Simulation summary

Q: What does HSEsol give for the (001) LaNiCu₂ surface [P1̄] (slab thickness = 12.0 Å)?
A: The electronic DOS in a window of about ±0.2 eV centered on the Fermi energy is 0.467 states/eV per atom.

Q: What does r2SCAN+SOC give for the (010) Ca₃Ga₂Ge₄ surface [C2/m] (slab thickness = 8.2 Å) (remark: doubtful: the cells may differ in a second way, such as a distortion that only some of them made, so their differences needn't come from the stated change)?
A: The electronic DOS in a window of about ±0.2 eV centered on the Fermi energy is 0.239 states/eV per atom.

Q: What does r²SCAN give for the (001) surface of PtPS [P213] (8.7 Å film)?
A: The electronic DOS in a window of about ±0.2 eV centered on the Fermi energy is 0.343 states/eV per atom.

Task: estimate the PBEsol result for a (110) film of Pd2AgSb (about 9 Å thick (on the ordered crystal's own axes), with Au for the outermost Ag).
Answer: electronic DOS in a window of about ±0.2 eV centered on the Fermi energy 0.518 states/eV per atom